Formula; Case; Functional; Remark; Result
amorphous In-Ga-Zn-O (In:Ga:Zn = 2:1:3); O atom (bonded to 1 In and 2 Ga at 1.80 to 2.09 Å), defect-free, quenched sample 6; LAK on r2SCAN geometries; "such values missed their lab check; a learned potential made the glass"; oxygen-17 quadrupolar coupling C_Q 4.70 MHz
amorphous ternary oxide containing indium and zinc in a mole ratio of 5 to 1; O atom (bonded to 4 In at 2.18 to 2.45 Å), defect-free, quenched sample 5; r2SCAN with semicore states; "such values missed their lab check; a learned potential made the glass; the sign means little, as η is near 1"; oxygen-17 quadrupolar coupling C_Q -2.71 MHz
amorphous In-Ga-Zn-O (In:Ga:Zn = 1:3:6); "O atom (bonded to 1 In and 3 Zn; 3.55 Å from the defect) at interstitial H (charge -1; as H on metal; nearest metals Zn at 1.7 Å, Zn at 1.9 Å, Zn at 2.0 Å, Zn at 3.1 Å and Zn at 3.4 Å)"; r2SCAN; "such values missed their lab check; a learned potential made the glass; usually not the lowest form at this charge; includes a lasting rearrangement of the glass"; "oxygen-17 quadrupolar coupling C_Q 4.44 MHz; asymmetry parameter η of the electric field gradient tensor 0.56"
amorphous ternary oxide containing gallium and zinc in a mole ratio of 5 to 1; "O atom (bonded to 3 Ga; 2.43 Å from the defect) at interstitial H (charge +1; as a hydroxyl; nearest metals Ga at 2.4 Å, Ga at 2.4 Å, Ga at 2.8 Å, Ga at 3.0 Å and Ga at 3.1 Å)"; LAK on r2SCAN geometries; "such values missed their lab check; a learned potential made the glass"; oxygen-17 quadrupolar coupling C_Q 4.04 MHz
amorphous ternary oxide containing indium and gallium in a mole ratio of 3 to 1; O atom (bonded to 3 In at 2.01 to 2.14 Å) (the higher in coupling of 2 such), defect-free, quenched sample 7; LAK on r2SCAN geometries; "such values missed their lab check; a learned potential made the glass"; oxygen-17 quadrupolar coupling C_Q 4.71 MHz
amorphous In-Ga-Zn-O (In:Ga:Zn = 3:2:1); O atom (bonded to 2 In and 1 Ga at 1.89 to 2.15 Å), defect-free, quenched sample 8; r2SCAN with semicore states; "such values missed their lab check; a learned potential made the glass"; oxygen-17 quadrupolar coupling C_Q 4.39 MHz
amorphous ternary oxide containing gallium and zinc in a mole ratio of 1 to 2; "O atom (bonded to 1 Ga and 2 Zn; 3.64 Å from the defect) at an O vacancy (charge +2; the missing O was bonded to 1 Ga and 2 Zn; nearest metals Ga at 1.9 Å, Zn at 2.6 Å, Zn at 3.0 Å, Ga at 3.0 Å and Zn at 3.6 Å)"; LAK on r2SCAN geometries; "such values missed their lab check; a learned potential made the glass"; oxygen-17 quadrupolar coupling C_Q 4.77 MHz
amorphous ternary oxide containing gallium and zinc in a mole ratio of 2 to 1; "O atom (of a hydroxyl; neighbours Ga at 2.00 Å (which has 4 O), Zn at 2.01 Å (4 O), Ga at 2.19 Å (3 O); H at 1.008 Å; 1.01 Å from the defect) at interstitial H (charge -1; as a hydroxyl; nearest metals Ga at 2.5 Å, Zn at 2.5 Å, Ga at 2.5 Å, Ga at 2.7 Å and Ga at 2.8 Å)"; HSE06 on r2SCAN geometries; "such values missed their lab check; a learned potential made the glass; metals trap two of the electrons; the sign means little, as η is near 1"; "oxygen-17 quadrupolar coupling C_Q 4.11 MHz; asymmetry parameter η of the electric field gradient tensor 0.88"
amorphous ternary oxide containing indium and zinc in a mole ratio of 1 to 2; "O atom (bonded to 4 Zn; 3.37 Å from the defect) at interstitial H (charge -1; as H on metal; nearest metals Zn at 1.7 Å, Zn at 1.7 Å, Zn at 2.6 Å, Zn at 2.7 Å and Zn at 2.9 Å)"; LAK on r2SCAN geometries; "such values missed their lab check; a learned potential made the glass; usually not the lowest form at this charge; includes a lasting rearrangement of the glass"; oxygen-17 quadrupolar coupling C_Q -2.95 MHz
amorphous ternary oxide containing indium and gallium in a mole ratio of 1 to 1; "O atom (bonded to 3 In and 1 Ga; 3.49 Å from the defect) at an O vacancy (charge 0; the missing O was bonded to 3 Ga; nearest metals Ga at 1.5 Å, Ga at 1.6 Å, Ga at 2.4 Å, In at 3.4 Å and Ga at 3.4 Å)"; LAK on r2SCAN geometries; "such values missed their lab check; a learned potential made the glass"; oxygen-17 quadrupolar coupling C_Q -2.21 MHz
amorphous ternary oxide containing indium and gallium in a mole ratio of 1 to 5; "O atom (bonded to 1 In and 2 Ga; 2.19 Å from the defect) at interstitial H (charge +1; as a hydroxyl; nearest metals Ga at 2.5 Å, In at 2.6 Å, Ga at 2.6 Å, In at 2.6 Å and Ga at 2.7 Å)"; HSE06 on r2SCAN geometries; "such values missed their lab check; a learned potential made the glass"; oxygen-17 quadrupolar coupling C_Q 5.03 MHz
amorphous In-Ga-Zn-O (In:Ga:Zn = 2:1:2); "O atom (bonded to 1 In, 1 Ga and 2 Zn; to 1 Ga and 2 Zn without the defect; 2.96 Å from the defect) at an O vacancy with one H 2.2 Å away (charge -1; as H on metal; the missing O was bonded to 1 In and 3 Zn; the metals nearest to the vacant site are Zn at 1.5 Å, In at 1.9 Å, Zn at 2.4 Å, Zn at 2.5 Å and Zn at 3.7 Å)"; LAK on r2SCAN geometries; "such values missed their lab check; a learned potential made the glass; metals trap two of the electrons, and in HSE06 such forms are almost never as stable as charge +1"; oxygen-17 quadrupolar coupling C_Q -2.03 MHz
amorphous In-Ga-Zn-O (In:Ga:Zn = 1:2:1); "O atom (of a hydroxyl; neighbours Zn at 1.93 Å (which has 6 O), Zn at 2.02 Å (5 O); H at 0.967 Å; 0.97 Å from the defect) at interstitial H (charge -1; as a hydroxyl; nearest metals Zn at 2.3 Å, Zn at 2.4 Å, Zn at 2.6 Å, Ga at 2.8 Å and Ga at 3.5 Å)"; r2SCAN; "such values missed their lab check; a learned potential made the glass; metals trap two of the electrons, and in HSE06 such forms are almost never as stable as charge +1; includes a lasting rearrangement of the glass"; "oxygen-17 quadrupolar coupling C_Q -7.51 MHz; asymmetry parameter η of the electric field gradient tensor 0.71"
amorphous In-Ga-Zn-O (In:Ga:Zn = 3:1:1); "O atom (bonded to 3 In and 1 Zn; 3.09 Å from the defect) at an O vacancy with one H 3.9 Å away (charge -1; as H on metal; the missing O was bonded to 2 In and 1 Zn; the metals nearest to the vacant site are Ga at 1.1 Å, Zn at 1.8 Å, Zn at 2.0 Å, In at 3.3 Å and Zn at 3.4 Å)"; HSE06 on r2SCAN geometries; "such values missed their lab check; a learned potential made the glass; it may ionize in a larger cell; metals trap two of the electrons, and in HSE06 such forms are almost never as stable as charge +1"; oxygen-17 quadrupolar coupling C_Q 3.39 MHz
amorphous ternary oxide containing indium and gallium in a mole ratio of 1 to 2; "O atom (bonded to 2 In and 1 Ga; 3.12 Å from the defect) at an O vacancy (charge 0; the missing O was bonded to 1 In and 2 Ga; nearest metals Ga at 1.5 Å, In at 1.9 Å, Ga at 2.4 Å, In at 3.2 Å and Ga at 3.6 Å)"; LAK on r2SCAN geometries; "such values missed their lab check; a learned potential made the glass"; oxygen-17 quadrupolar coupling C_Q 4.75 MHz
amorphous ternary oxide containing indium and zinc in a mole ratio of 1 to 3; "O atom (bonded to 1 In and 3 Zn; 2.95 Å from the defect) at interstitial H (charge -1; as a hydroxyl; nearest metals Zn at 2.3 Å, Zn at 2.4 Å, Zn at 2.4 Å, In at 2.7 Å and Zn at 2.8 Å)"; HSE06 on r2SCAN geometries; "such values missed their lab check; a learned potential made the glass; it may ionize in a larger cell; metals trap two of the electrons, and in HSE06 such forms are almost never as stable as charge +1; includes a lasting rearrangement of the glass; the sign means little, as η is near 1"; oxygen-17 quadrupolar coupling C_Q -2.68 MHz
amorphous In-Ga-Zn-O (In:Ga:Zn = 1:4:1); "O atom (bonded to 3 Ga; 3.49 Å from the defect) at an O vacancy (charge +2; the missing O was bonded to 3 Ga; nearest metals Ga at 2.4 Å, Ga at 2.7 Å, Ga at 2.9 Å, Ga at 3.3 Å and Ga at 3.5 Å)"; HSE06 on r2SCAN geometries; "such values missed their lab check; a learned potential made the glass"; oxygen-17 quadrupolar coupling C_Q 6.39 MHz
amorphous In-Ga-Zn-O (In:Ga:Zn = 5:1:3); "O atom (bonded to 4 In; 3.38 Å from the defect) at an O vacancy (charge +2; the missing O was bonded to 2 In and 1 Ga; nearest metals In at 1.4 Å, In at 2.5 Å, Zn at 2.9 Å, Ga at 3.0 Å and Zn at 3.3 Å)"; LAK on r2SCAN geometries; "such values missed their lab check; a learned potential made the glass; includes a lasting rearrangement of the glass; the sign means little, as η is near 1"; oxygen-17 quadrupolar coupling C_Q -0.89 MHz
amorphous ternary oxide containing indium and gallium in a mole ratio of 2 to 1; "O atom (bonded to 2 In and 1 Ga; 2.53 Å from the defect) at interstitial H (charge -1; as a hydroxyl; nearest metals In at 2.6 Å, In at 2.6 Å, In at 2.8 Å, In at 2.9 Å and In at 3.3 Å)"; r2SCAN; "such values missed their lab check; a learned potential made the glass; metals trap two of the electrons, and in HSE06 such forms are almost never as stable as charge +1"; "oxygen-17 quadrupolar coupling C_Q 4.31 MHz; asymmetry parameter η of the electric field gradient tensor 0.48"
amorphous ternary oxide containing gallium and zinc in a mole ratio of 1 to 1; "O atom (bonded to 2 Ga and 1 Zn; to 2 Ga and 2 Zn without the defect; 3.11 Å from the defect) at interstitial H (charge +1; as a hydroxyl; nearest metals Ga at 2.4 Å, Zn at 2.6 Å, Zn at 2.9 Å, Ga at 3.2 Å and Zn at 3.2 Å)"; r2SCAN; "such values missed their lab check; a learned potential made the glass; includes a lasting rearrangement of the glass"; "oxygen-17 quadrupolar coupling C_Q 4.60 MHz; asymmetry parameter η of the electric field gradient tensor 0.50"
InGaZnO₄ (amorphous, quench rate = 3 K/ps); "O atom (bonded to 1 In, 1 Ga and 2 Zn; 3.58 Å from the defect) at interstitial H (charge -1; as H on metal; nearest metals In at 1.8 Å, Zn at 2.5 Å, Ga at 2.9 Å, In at 3.1 Å and Ga at 3.1 Å)"; r2SCAN; "such values missed their lab check; a learned potential made the glass; usually not the lowest form at this charge; includes a lasting rearrangement of the glass"; "oxygen-17 quadrupolar coupling C_Q -2.56 MHz; asymmetry parameter η of the electric field gradient tensor 0.78"
amorphous In-Ga-Zn-O (In:Ga:Zn = 1:1:2); "O atom (bonded to 1 In, 1 Ga and 2 Zn; 2.74 Å from the defect) at an O vacancy holding two H (charge 0; as two H on metals; the missing O was bonded to 2 In and 2 Zn; nearest metals Zn at 1.8 Å, In at 2.2 Å, In at 2.4 Å, Zn at 2.6 Å and Ga at 3.3 Å)"; r2SCAN; "such values missed their lab check; a learned potential made the glass"; "oxygen-17 quadrupolar coupling C_Q -1.40 MHz; asymmetry parameter η of the electric field gradient tensor 0.85"
Ga₂O₃ in the amorphous phase; O atom (bonded to 3 Ga at 1.81 to 2.05 Å) (the higher in coupling of 2 such), defect-free, quenched sample 8; r2SCAN with semicore states; "such values missed their lab check; a learned potential made the glass"; oxygen-17 quadrupolar coupling C_Q 5.38 MHz
In₂O₃ in the amorphous phase; "O atom (bonded to 4 In; 3.55 Å from the defect) at an O vacancy holding two H (charge +2; as one H on metal and a hydroxyl; the missing O was bonded to 4 In; nearest metals In at 2.0 Å, In at 2.3 Å, In at 2.4 Å, In at 2.9 Å and In at 4.0 Å)"; LAK on r2SCAN geometries; "such values missed their lab check; a learned potential made the glass"; oxygen-17 quadrupolar coupling C_Q -2.45 MHz
amorphous In-Ga-Zn-O (In:Ga:Zn = 10:1:1); "O atom (bonded to 3 In and 1 Zn; 3.37 Å from the defect) at an O vacancy holding one H (charge +1; as H on metal; the missing O was bonded to 4 In; nearest metals In at 2.0 Å, In at 2.5 Å, In at 2.6 Å, In at 3.4 Å and In at 4.2 Å)"; LAK on r2SCAN geometries; "such values missed their lab check; a learned potential made the glass"; oxygen-17 quadrupolar coupling C_Q 4.59 MHz
amorphous ternary oxide containing indium and zinc in a mole ratio of 2 to 1; O atom (bonded to 3 In at 2.08 to 2.14 Å), defect-free, quenched sample 7; LAK on r2SCAN geometries; "such values missed their lab check; a learned potential made the glass"; oxygen-17 quadrupolar coupling C_Q 4.53 MHz
amorphous In-Ga-Zn-O (In:Ga:Zn = 2:3:1); "O atom (bonded to 1 In, 2 Ga and 1 Zn; to 1 In and 2 Ga without the defect; 3.64 Å from the defect) at an O vacancy (charge +2; the missing O was bonded to 2 Ga and 1 Zn; nearest metals Ga at 2.0 Å, Zn at 2.1 Å, Zn at 2.7 Å, Ga at 3.2 Å and Ga at 3.2 Å)"; LAK on r2SCAN geometries; "such values missed their lab check; a learned potential made the glass; includes a lasting rearrangement of the glass"; oxygen-17 quadrupolar coupling C_Q 3.18 MHz
amorphous ternary oxide containing indium and zinc in a mole ratio of 1 to 5; O atom (bonded to 4 Zn at 1.96 to 2.03 Å), defect-free, quenched sample 5; r2SCAN with semicore states; "such values missed their lab check; a learned potential made the glass"; oxygen-17 quadrupolar coupling C_Q 2.43 MHz